Computed values

We ran ωB97M-V//ωB97X-D3(BJ) on the gas-phase protolysis Rh(acac)3 + HI → Rh(acac)2I + Hacac (Hacac: acetylacetone (enol), acac: acetylacetonate) (remark: this method missed its lab check on transition metals' reaction enthalpies) and found that its heat of reaction ΔH at 298 K is 31.4 kJ/mol, its reaction Gibbs free energy (T = 100 °C, p = 1 bar) is 11.4 kJ/mol, its reaction Gibbs free energy (T = 200 °C, p = 1 bar) is 5.6 kJ/mol, its reaction Gibbs free energy (T = 300 °C, p = 1 bar) is -0.2 kJ/mol and its reaction Gibbs free energy (T = 400 °C, p = 1 bar) is -5.9 kJ/mol.
When the gas-phase reaction cyclo[C(CH2CH3)(SiI3)CHCHCHCH] → EtCp + SiI3 is calculated with rev-vdW-DF2//PBE0-D3(BJ) (remark: not checked against measurements), the ΔH_rxn at 298 K is 233.8 kJ/mol.
We ran r²SCAN-D4//ωB97X-D3(BJ) on the gas-phase reaction HfCp2Cl2 + cyclo[OSiH2OSiH2] → Hf(OSiH2OSiH2Cl)Cp2Cl (second reactant: a molecular model of a siloxane ring of two Si; surface modeled: silica) (remark: not checked against measurements) and found that its heat of reaction ΔH at 298 K is -121.0 kJ/mol.
We ran ωB97M-V//PBE0-D3(BJ) on the gas-phase reaction Al(N(CH3)2)(CH3)2 → Al(CH3)2 + N(CH3)2 (remark: not checked against measurements) and found that its ΔH_rxn at 298 K is 405.5 kJ/mol.
We ran r²SCAN+rVV10//PBE0-D3(BJ) on the gas-phase reaction CH3CCN(CH3)CH3 → CH3CCNCH3 + CH3 and found that its ΔH_rxn at 298 K is 227.4 kJ/mol.
When the gas-phase ligand exchange Zn(CH3)2 + Zn(C2H5)2 → Zn(C2H5)(CH3) + Zn(C2H5)(CH3) is calculated with ωB97M-V//ωB97X-D3(BJ) (remark: not checked against measurements), the heat of reaction ΔH at 298 K is 0.2 kJ/mol, the reaction Gibbs free energy (T = 100 °C, p = 1 bar) is -6.6 kJ/mol, the reaction Gibbs free energy (T = 200 °C, p = 1 bar) is -8.4 kJ/mol, the reaction Gibbs free energy (T = 300 °C, p = 1 bar) is -10.3 kJ/mol and the reaction Gibbs free energy (T = 400 °C, p = 1 bar) is -12.1 kJ/mol.
We ran ωB97M-V//PBE0-D3(BJ) on the gas-phase reaction As(OMe)3 + NH3 → As(NH2)(OMe)2 + MeOH (remark: not checked against measurements) and found that its heat of reaction at 298 K (ΔH, negative if exothermic) is 25.3 kJ/mol, its ΔG_rxn at 298 K and 1 bar is 21 kJ/mol, its ΔG_rxn at 500 K and 1 bar is 17 kJ/mol and its ΔG_rxn at 700 K and 1 bar is 12 kJ/mol.
When the gas-phase reaction TeH(NHtBu) → TeH(NH2) + Me2C=CH2 is calculated with ωB97M-V//PBE0-D3(BJ) (remark: not checked against measurements), the heat of reaction at 298 K (ΔH, negative if exothermic) is 70.0 kJ/mol, the ΔG_rxn at 298 K and 1 bar is 18 kJ/mol, the ΔG_rxn at 500 K and 1 bar is -17 kJ/mol and the ΔG_rxn at 700 K and 1 bar is -52 kJ/mol.
When the protonolysis reaction TiCl4 + CH3CH(CH3)OH → Ti(CH3CH(CH3)O)Cl3 + HCl in the gas phase is calculated with ωB97M-V//ωB97X-D3(BJ) (remark: this method missed its lab check on transition metals' reaction enthalpies), the heat of reaction ΔH at 298 K is -29.2 kJ/mol, the reaction Gibbs free energy (T = 100 °C, p = 1 bar) is -27.6 kJ/mol, the reaction Gibbs free energy (T = 200 °C, p = 1 bar) is -26.2 kJ/mol, the reaction Gibbs free energy (T = 300 °C, p = 1 bar) is -24.8 kJ/mol and the reaction Gibbs free energy (T = 400 °C, p = 1 bar) is -23.3 kJ/mol.
When the gas-phase reaction RuF3 + NH3 → RuF2(NH2) + HF is calculated with r²SCAN-D4//PBE0-D3(BJ) (remark: not checked against measurements; a ground state's spin is unsure), the heat of reaction at 298 K (ΔH, negative if exothermic) is -11.1 kJ/mol.
When the gas-phase reaction Ru(dmbd)(CO)3 → Ru(dmbd)(CO)2 + CO (dmbd: 2,3-dimethylbutadiene) is calculated with ωB97M(2)//PBE0-D3(BJ) (remark: the same calculation in ωB97M-V missed its lab check), the ΔH_rxn at 298 K is 178.1 kJ/mol.
When the gas-phase reaction SiHCl3 → SiHCl2 + Cl is calculated with PBE0-D3(BJ) (remark: not checked against measurements), the ΔH_rxn at 298 K is 449.8 kJ/mol and the entropy of reaction at 298 K and 1 bar is 147 J/(mol K).